First-principles data

compound	space group	case	theory	remark	result
Si32C16O48H32 supercell representing OSG (SiCOH) with one CH2 bridge per three oxygen bridges	-	one Ne atom, one cell's bottleneck, ring composition 9 Si, 3 C, 6 O, center 1 Å from the nearest unperturbed host atom, shortest guest–host distance 2.08 Å (Ne–H)	r2SCAN on r2SCAN+rVV10 geometries	not checked against measurements; the glass is a bond-switching model	E_TS − E_gas for permeation (TS: highest point of the easiest path through the glass, gas: free-gas reference state) 0.54 eV; diffusion activation energy E_D (maximum along the most favourable pathway through the glass, measured from the most stable site) 0.60 eV
wurtzite CoO(0001) with 5.7 bridging OH per nm² (a model of cobalt's native oxide)	-	reaction MoCl5 → MoCl4* + Cl* at a full inhibitor layer of acetic acid (bound by AcOH + OH* → C2H3O2* + H2O; 5.7 per nm²), 1.40 nm² cell, gas at 10 Pa	transition-state theory on r2SCAN+rVV10	not checked against measurements; a higher saddle may lie on the way; a surface atom is drawn up, over an unknown barrier; from a constrained structure, not a true saddle; its electronic state is in doubt; the adsorbed precursor is ionized, so this holds only at about one per cell; the constraint may raise the top; with estimated vibrations	lg(r_net / s⁻¹) per site, competing pathways excluded, T = 250 °C -15.7; lg(r_net / s⁻¹) per site, competing pathways excluded, T = 400 °C -12.3; lg(r_net / s⁻¹) per site, competing pathways excluded, T = 550 °C -10.2
gaseous OsOF3⁺	-	triplet, cation of: trifluorooxoosmium	ωB97X-D3(BJ)	-	d(Os–O) 1.633 Å; distance from central Os to ligand F 1.808 Å; minimum bond angle θ(F–Os–F) 95 deg; largest F–Os–F bond angle 120 deg; smallest angle subtended at osmium by its fluorine and oxygen neighbours 113 deg; largest fluorine–osmium–oxygen bond angle 118 deg
TiN(100) (clean surface)	-	reaction RuO4 → RuO3* + O* at a full inhibitor layer of ethanethiol (bound by EtSH → C2H5S* + ½ H2; 5.0 per nm²), surface cell area 1.78 nm²	rev-vdW-DF2//r2SCAN+rVV10	not checked against measurements; from a constrained structure, not a true saddle; other bonds change too; the inhibitors move aside, over an unknown barrier	transition-state energy relative to the separated reactants -3.98 eV; change in transition-state energy due to the inhibitor (inhibited − uninhibited, most favorable site on each) 1.64 eV
a-GaZnO (Ga:Zn = 5:1)	-	Zn atom (bonded to 4 O; 3.95 Å from the defect) at an O vacancy holding two H (charge 0; as two H on metals; the missing O was bonded to 2 Ga and 2 Zn; nearest metals Zn at 1.8 Å, Ga at 2.0 Å, Ga at 2.1 Å, Zn at 2.3 Å and Ga at 3.3 Å)	LAK on r2SCAN geometries	such values missed their lab check; a learned potential made the glass	zinc-67 quadrupolar coupling C_Q -13.4 MHz
gaseous Ir(MeCp)(cod)⁺	-	doublet, cation of: (1,5-cyclooctadiene)(methylcyclopentadienyl)iridium	ωB97X-D3(BJ)	-	center-to-ligand d_min(Ir–C) 2.169 Å; longest Ir–C distance from the central atom to a ligand 2.260 Å; MeCp-Ir-cod angle 163 degrees
polar orthorhombic (Pca21) HfO2	-	(101) film at +3% biaxial strain, single domain, axis 1 the long one and 3 along the polarization as counted from fluorite	r2SCAN+rVV10	not checked against measurements; functionals disagree widely	piezoelectric tensor component e33 -2.07 C/m²
hydroxylated (10-10) face of wurtzite-phase ZnO with singly coordinated OH at 3.0 nm⁻², bridging OH at 3.0 nm⁻² and molecular H2O at 3.0 nm⁻²	-	band of the O-H stretch of hydrogen-bonded OH bonded to three Zn (4 modes per cell), 1.3 nm² surface cell	r2SCAN+rVV10	-	bond length averaged over the stretching bonds 0.997 Å; Cartesian harmonic force constant k coupling the two atoms along their bond 35.0 eV/Å²; H···O H-bond distance 1.77 Å
wurtzite ZnO alloyed with Li and B at 4.17% and 4.17% of the cation sites, respectively	-	0 GPa, Zn44Li2B2O48 quasirandom supercell, single configuration, one polar domain	HSE06	the same calculation in r2SCAN+rVV10 missed its lab check	piezoelectric charge constant d33 9.2 pm/V; piezoelectric charge constant d31 -4.5 pm/V; piezoelectric charge constant d15 -9.4 pm/V; effective piezoelectric coefficient d33,f of a clamped film along c 5.13 pm/V
α-quartz SiO2	P3221	C on Si's site next to interstitial Li, charge +1, atom: C with 4 O at 1.37 to 1.43 Å, part of the defect	r2SCAN	-	ground-state Bader charge of C 2.29 e
bare W(110) slab	-	H2O adsorbed on a full inhibitor layer of benzaldehyde (bound by benzaldehyde → C7H5O* + ½ H2; 2.0 per nm²), surface cell area 1.48 nm²	r2SCAN+rVV10	this method missed its lab check on layers' densities and losses; includes a rearrangement of the surface	energy change on adsorption of the intact molecule (negative if bound) -0.55 eV
the gas-phase ion-pair formation e⁻ + TiCl(OMe)2 → Ti(OMe)2⁺ + Cl⁻ + e⁻	-	-	r2SCAN-D4//ωB97X-D3(BJ)	not checked against measurements	thermochemical onset at 0 K 7.78 eV
amorphous In2O3	-	H atom (of a hydroxyl; nearest O at 0.971 and 2.28 Å; its O has In at 2.17 Å (which has 5 O), In at 2.19 Å (5 O), In at 2.61 Å (6 O)) at an O vacancy holding two H (charge +2; as one H on metal and a hydroxyl; the missing O was bonded to 4 In; nearest metals In at 1.9 Å, In at 2.2 Å, In at 2.3 Å, In at 2.5 Å and In at 3.7 Å)	r2SCAN	such values missed their lab check, which had only other elements; a learned potential made the glass	²H quadrupole coupling constant C_Q 0.288 MHz; electric field gradient asymmetry parameter 0.06
gaseous GaCl2(NH3)	-	name: amminedichlorogallium	ωB97M-V without VV10//ωB97X-D3(BJ)	not checked against measurements	isotropic static electronic polarizability 11.3 Å3
a-InGaO (In:Ga = 1:5)	-	Ga atom (bonded to 4 O at 1.81 to 1.88 Å) (the higher in coupling of 2 such), sample 2, generated by quenching, no defect introduced	HSE06 on r2SCAN geometries	such values missed their lab check; a learned potential made the glass	⁷¹Ga C_Q -13.6 MHz
underdense amorphous InGaZnO4 of density 5.24 g/cm³	-	O atom (bonded to 2 In and 1 Ga; 2.01 Å from the defect) at interstitial H (charge +1; as a hydroxyl; nearest metals Ga at 2.4 Å, Zn at 2.4 Å, In at 3.1 Å, Ga at 3.3 Å and Ga at 3.3 Å)	LAK on r2SCAN geometries	such values missed their lab check; a learned potential made the glass	¹⁷O C_Q 3.96 MHz